First-principles data

* hexagonal AlFe3Zr2 (space group P63/mmc): r2SCAN+rVV10 cell volume per atom 15.1 A^3/atom